PBE+D3 run on calcium acetylide [I4/mmm, tetragonal] finished: enthalpy of formation = 0.00 eV/atom [observed: formation enthalpy -59.1 kJ/mol (298 K)]